Compound & Symmetry & Method & Remark & Result \\
\hline
GaRbH$_{2}$AsO$_{4}$F$_{3}$ & C2/c & r2SCAN & - & upper limit of the phonon spectrum 3279 cm⁻¹; maximum longitudinal phonon frequency at the Gamma point 3279 cm⁻¹; average phonon frequency 552 cm⁻¹; Θ$_{D}$ from the first moment of the phonon DOS 1060 K; maximum phonon gap width Δω$_{max}$ 1954 cm⁻¹; zero-point energy 102.7 meV/atom \\
SrNiSe$_{2}$O$_{8}$ & R$\bar{3}$ & r2SCAN+U & - & upper limit of the phonon spectrum 914 cm⁻¹; maximum longitudinal phonon frequency at the Gamma point 907 cm⁻¹; average phonon frequency 384 cm⁻¹; Θ$_{D}$ from the first moment of the phonon DOS 736 K; maximum phonon gap width Δω$_{max}$ 338 cm⁻¹; zero-point energy 71.4 meV/atom \\
Li2NaAsO4 & Pmn2_1, #31 & r2SCAN & - & upper limit of the phonon spectrum 899 cm⁻¹; maximum longitudinal phonon frequency at the Gamma point 899 cm⁻¹; average phonon frequency 398 cm⁻¹; Θ$_{D}$ from the first moment of the phonon DOS 764 K; maximum phonon gap width Δω$_{max}$ 222 cm⁻¹; zero-point energy 74.1 meV/atom \\
NiPdGaF6 & C2/c & r2SCAN+U & - & upper limit of the phonon spectrum 560 cm⁻¹; maximum longitudinal phonon frequency at the Gamma point 560 cm⁻¹; average phonon frequency 274 cm⁻¹; Θ$_{D}$ from the first moment of the phonon DOS 525 K; maximum phonon gap width Δω$_{max}$ 27 cm⁻¹; zero-point energy 50.9 meV/atom \\
Nb$_{3}$SeBr$_{7}$ & P3m1 & r2SCAN+rVV10 & - & upper limit of the phonon spectrum 334 cm⁻¹; maximum longitudinal phonon frequency at the Gamma point 333 cm⁻¹; average phonon frequency 159 cm⁻¹; Θ$_{D}$ from the first moment of the phonon DOS 304 K; maximum phonon gap width Δω$_{max}$ 31 cm⁻¹; zero-point energy 29.5 meV/atom \\
radium aluminum sulfide (RaAl$_{4}$S$_{7}$) & Pmn2$_{1}$ & r2SCAN & - & upper limit of the phonon spectrum 555 cm⁻¹; average phonon frequency 260 cm⁻¹; Θ$_{D}$ from the first moment of the phonon DOS 499 K; maximum phonon gap width Δω$_{max}$ 22 cm⁻¹; zero-point energy 48.4 meV/atom; constant-volume specific heat capacity at 298 K 0.457 J/g·K \\
CaMnSn & P4/nmm & r2SCAN & may be too low, without LO-TO splitting & upper limit of the phonon spectrum 211 cm⁻¹ \\
C$_{14}$H$_{16}$Ag$_{2}$F$_{6}$N$_{6}$O$_{8}$S$_{2}$ & C2/m & r2SCAN+rVV10 & - & upper limit of the phonon spectrum 3679 cm⁻¹; maximum longitudinal phonon frequency at the Gamma point 3674 cm⁻¹ \\
Mg2HgZn2Se5 & I-4m2 & r2SCAN+rVV10 & - & upper limit of the phonon spectrum 349 cm⁻¹; maximum longitudinal phonon frequency at the Gamma point 349 cm⁻¹; average phonon frequency 159 cm⁻¹; Θ$_{D}$ from the first moment of the phonon DOS 306 K; maximum phonon gap width Δω$_{max}$ 51 cm⁻¹; zero-point energy 29.6 meV/atom \\
strontium magnesium bismuth antimonide (Sr$_{2}$MgBiSb) & Cmc2$_{1}$ & r2SCAN+rVV10 & - & upper limit of the phonon spectrum 268 cm⁻¹; maximum longitudinal phonon frequency at the Gamma point 264 cm⁻¹; average phonon frequency 116 cm⁻¹; Θ$_{D}$ from the first moment of the phonon DOS 223 K; maximum phonon gap width Δω$_{max}$ 28 cm⁻¹; zero-point energy 21.7 meV/atom \\
MgCr5S8 & I-4m2 & r2SCAN & may be too low, without LO-TO splitting & upper limit of the phonon spectrum 414 cm⁻¹ \\
silver iron scandium oxide (Ag$_{2}$FeScO$_{4}$) & P$\bar{3}$m1 & r2SCAN+U & - & upper limit of the phonon spectrum 700 cm⁻¹; average phonon frequency 307 cm⁻¹; Θ$_{D}$ from the first moment of the phonon DOS 590 K; maximum phonon gap width Δω$_{max}$ 0 cm⁻¹; zero-point energy 57.2 meV/atom; constant-volume specific heat capacity at 298 K 0.424 J/g·K \\
Mn3PSe8 & R-3m & r2SCAN+rVV10 & may be too low, without LO-TO splitting & upper limit of the phonon spectrum 338 cm⁻¹ \\
CsH$_{2}$PO$_{4}$ & P2$_{1}$ & r2SCAN & - & upper limit of the phonon spectrum 3057 cm⁻¹; maximum longitudinal phonon frequency at the Gamma point 3045 cm⁻¹; average phonon frequency 721 cm⁻¹; Θ$_{D}$ from the first moment of the phonon DOS 1383 K; maximum phonon gap width Δω$_{max}$ 1182 cm⁻¹; zero-point energy 134.1 meV/atom \\
gallium silicide (GaSi$_{23}$) & Pm$\bar{3}$n & r2SCAN & - & upper limit of the phonon spectrum 473 cm⁻¹; average phonon frequency 307 cm⁻¹; Θ$_{D}$ from the first moment of the phonon DOS 589 K; maximum phonon gap width Δω$_{max}$ 0 cm⁻¹; zero-point energy 57.1 meV/atom; constant-volume specific heat capacity at 298 K 0.682 J/g·K \\
alpha-WLa$_{2}$O$_{6}$ & - & r2SCAN & - & upper limit of the phonon spectrum 915 cm⁻¹; maximum longitudinal phonon frequency at the Gamma point 913 cm⁻¹; average phonon frequency 327 cm⁻¹; Θ$_{D}$ from the first moment of the phonon DOS 628 K; maximum phonon gap width Δω$_{max}$ 65 cm⁻¹; zero-point energy 60.9 meV/atom \\
KSnAs & P63mc & r2SCAN+rVV10 & - & upper limit of the phonon spectrum 223 cm⁻¹; average phonon frequency 123 cm⁻¹; Θ$_{D}$ from the first moment of the phonon DOS 237 K; maximum phonon gap width Δω$_{max}$ 20 cm⁻¹; zero-point energy 22.9 meV/atom; constant-volume specific heat capacity at 298 K 0.310 J/g·K \\
SiH$_{2}$ & P2$_{1}$/m & r2SCAN+rVV10 & - & upper limit of the phonon spectrum 2222 cm⁻¹; maximum longitudinal phonon frequency at the Gamma point 2217 cm⁻¹; average phonon frequency 846 cm⁻¹; Θ$_{D}$ from the first moment of the phonon DOS 1623 K; maximum phonon gap width Δω$_{max}$ 1213 cm⁻¹; zero-point energy 157.3 meV/atom \\
DyMoO4F & P21/c & r2SCAN & - & upper limit of the phonon spectrum 996 cm⁻¹; maximum longitudinal phonon frequency at the Gamma point 996 cm⁻¹; average phonon frequency 359 cm⁻¹; Θ$_{D}$ from the first moment of the phonon DOS 689 K; maximum phonon gap width Δω$_{max}$ 240 cm⁻¹; zero-point energy 66.8 meV/atom \\
Ca$_{8}$P$_{5}$Cl & I$\bar{4}$ & r2SCAN & - & upper limit of the phonon spectrum 347 cm⁻¹; maximum longitudinal phonon frequency at the Gamma point 347 cm⁻¹; average phonon frequency 185 cm⁻¹; Θ$_{D}$ from the first moment of the phonon DOS 356 K; maximum phonon gap width Δω$_{max}$ 0 cm⁻¹; zero-point energy 34.5 meV/atom \\
erbium silver tungsten oxide (ErAgW$_{2}$O$_{8}$) & C2/m & r2SCAN & - & upper limit of the phonon spectrum 966 cm⁻¹; maximum longitudinal phonon frequency at the Gamma point 962 cm⁻¹; average phonon frequency 361 cm⁻¹; Θ$_{D}$ from the first moment of the phonon DOS 692 K; maximum phonon gap width Δω$_{max}$ 36 cm⁻¹; zero-point energy 67.0 meV/atom \\
barium scandium sulfide (BaSc$_{2}$S$_{4}$) & Pnma & r2SCAN & - & upper limit of the phonon spectrum 379 cm⁻¹; maximum longitudinal phonon frequency at the Gamma point 379 cm⁻¹; average phonon frequency 202 cm⁻¹; Θ$_{D}$ from the first moment of the phonon DOS 387 K; maximum phonon gap width Δω$_{max}$ 0 cm⁻¹; zero-point energy 37.5 meV/atom \\
K2AgAuTe2 & P-6m2 & r2SCAN+rVV10 & may be too low, without LO-TO splitting & upper limit of the phonon spectrum 171 cm⁻¹ \\
scandium niobium oxide (ScNbO$_{4}$) & Pnc2 & r2SCAN & - & upper limit of the phonon spectrum 844 cm⁻¹; average phonon frequency 380 cm⁻¹; Θ$_{D}$ from the first moment of the phonon DOS 729 K; maximum phonon gap width Δω$_{max}$ 0 cm⁻¹; zero-point energy 70.7 meV/atom; constant-volume specific heat capacity at 298 K 0.554 J/g·K \\